TiNbGe [I4/mmm] by HSE06 -> density of states within about 0.2 eV of the Fermi energy 0.455 states/eV per atom
Au4CuIn [P3m1] by MS1 -> density of states within about 0.2 eV of the Fermi energy 0.269 states/eV per atom
Cd3Zn2SeTe4 [I-4m2] by Stillinger-Weber (force field) -> single-crystal elastic constant C44 27.18 GPa, Poisson's ratio (Voigt–Reuss–Hill average) 0.306, longitudinal sound speed in the polycrystalline material 3.739 km s⁻¹, vt (polycrystal) 1.976 km s⁻¹, elastic Debye temperature θD 210.7 K
CZr2 [P-3m1], constrained to the Ta2C lattice by AM05 -> density of states within about 0.2 eV of the Fermi energy 0.712 states/eV per atom, mean Fermi velocity ⟨vF⟩ 3.554 10⁵ m/s